Calculated properties

Q: What does optB88-vdW//rev-vdW-DF2 give for the reaction CH3CHCHC* → CH3CCHC* + H* on Co(0001) (remark: not checked against measurements)?
A: The reaction energy E_rxn, non-interacting separate adsorbates is 0.00 eV.

Task: estimate the rev-vdW-DF2 result for the reaction Ti(NH3)(Cp)* → Ti(NH3)* + (Cp)* on N/Ti-terminated TiN(100) (remark: this method puts whole depositions too far uphill).
Answer: reaction energy E_rxn, non-interacting separate adsorbates 1.67 eV

Task: estimate the RPBE//rev-vdW-DF2 result for the elementary step CH3NCH* + O* → CH3NC* + OH* on Ru(0001) (remark: not checked against measurements).
Answer: reaction energy E_rxn, non-interacting separate adsorbates 0.68 eV

Q: What does optB88-vdW//rev-vdW-DF2 give for the reaction CH3CH* → CH2CH* + H* on Si-terminated ZrSi2(021) (axes c < a < b) (remark: not checked against measurements)?
A: The reaction energy E_rxn, non-interacting separate adsorbates is -0.36 eV.

Q: What does r2SCAN+rVV10 give for the reaction Br* + H* → HBr(g) (recombinative desorption) at neighbouring atoms of two dimers in one row (Si-Br and Ge-H) on Si(001) 2×1 surface without co-adsorbates (cell cross-section 2.36 nm² parallel to the surface) (remark: not checked against measurements; a state with two lone dangling bonds may have a lower, spin-polarized form)?
A: The ΔE_rxn (separated products) is 2.42 eV.

Q: What does RPBE//r2SCAN+rVV10 give for the etch step SOCl2(g) → Cl (on 1 Si) + SOCl (on 1 N), with the surface's N-Si parted (SOCl2 breaking its S-Cl bond) on bare β-Si3N4(10-10) slab (computational cell spanning 1.32 nm² in the surface plane) (remark: not checked against measurements)?
A: The energy of the product state with respect to the non-interacting reactants is -2.79 eV.

Q: What does RPBE//rev-vdW-DF2 give for the reaction Ir(CH2CHCH2)2* + H* → Ir(CH2CHCH2)* + CH3CHCH2* on the Al/Ir-terminated IrAl(110) surface (remark: this method puts whole depositions too far uphill; a bond is so stretched that an adsorbate may be little more than its pieces)?
A: The reaction energy E_rxn, non-interacting separate adsorbates is -0.42 eV.

Q: What does RPBE//rev-vdW-DF2 give for the reaction TaNI* → TaN* + I* on N-terminated ε-TaN(10-11) (remark: this method puts whole depositions too far uphill)?
A: The reaction energy E_rxn, non-interacting separate adsorbates is 0.12 eV.

Task: estimate the rev-vdW-DF2 result for the reaction SiClF* → SiF* + Cl* on Ni/Si-terminated NiSi(111) (remark: not checked against measurements).
Answer: reaction energy E_rxn, non-interacting separate adsorbates -0.73 eV

Task: estimate the optB88-vdW//rev-vdW-DF2 result for chlorine transfer from adsorbed SiBr2Cl2 to the Si-terminated TiSi(210) surface (b < c < a setting) to form adsorbed SiBr2Cl (remark: not checked against measurements).
Answer: reaction energy E_rxn, non-interacting separate adsorbates -1.87 eV

Q: What does optB88-vdW//r2SCAN+rVV10 give for the reaction O-H* + HfCl4 → O-HfCl3* + HCl at a full inhibitor layer of aniline (bound by aniline + OH* → C6H6N* + H2O; 3.6 per nm²), less one molecule per cell, on OH-terminated wz-CoO(0001), 5.7 bridge-bonded OH per nm², a model for cobalt's native oxide (cell footprint 1.40 nm²) (remark: not checked against measurements; this method nearly closes the oxide's gap)?
A: The energy of the separated products relative to the separated reactants is -1.38 eV.

Q: What does r2SCAN+rVV10 give for the ligand transfer F* + Si(CH3)4 → CH3* + SiF(CH3)3, which hands CH3 to a top Al atom (originally bonded to 6 F) on α-AlF3(01-12) at its sixfold site (1.92 nm² cell) (remark: not checked against measurements; the product has a lower form)?
A: The net reaction energy including product desorption, relative to the separated reactants is 1.72 eV and the desorption energy of the volatile product is 1.56 eV.

Q: What does optB88-vdW//rev-vdW-DF2 give for the reaction Al(CH3CH(CH2)CH3)2Cl* → Al(CH3CH(CH2)CH3)Cl* + CH3CH(CH2)CH3* on Al-terminated θ-CuAl2(001) (remark: this method puts whole depositions too far uphill)?
A: The reaction energy E_rxn, non-interacting separate adsorbates is -0.15 eV.

Task: estimate the ωB97M-V//r2SCAN+rVV10 result for the reaction O-H* + Hf(MeCp)2Me(OMe) → O-Hf(MeCp)2(OMe)* + CH4 (Hf(MeCp)2Me(OMe) = methoxo(methyl)bis(methylcyclopentadienyl)hafnium) on methylated amorphous SiO2 with 2.8 × 10¹⁴ Si-CH3/cm² and 1.4 × 10¹⁴ OH/cm² (SiOCH model) (cell footprint 1.45 nm²) (remark: not checked against measurements; one patch of a glass that a learned potential made; the slab may have a lower form).
Answer: energy of the adsorbed products relative to the separated reactants -2.74 eV, energy of the separated products relative to the separated reactants -2.54 eV and E_des of the gaseous product 0.20 eV

Q: What does rev-vdW-DF2 give for the reaction SiCl2N(C(CH3)(NCH3))(CH3)* → SiClN(C(CH3)(NCH3))(CH3)* + Cl* on Sc/Si-terminated ScSi(010) (axes c < a < b) (remark: not checked against measurements; the program warned about an electronic state)?
A: The reaction energy E_rxn, non-interacting separate adsorbates is -1.10 eV.

Task: estimate the RPBE//rev-vdW-DF2 result for CH2NH2(a) → CHNH2(a) + H(a) on CoSi2(110)-Co/Si (remark: not checked against measurements).
Answer: reaction energy E_rxn, non-interacting separate adsorbates 0.37 eV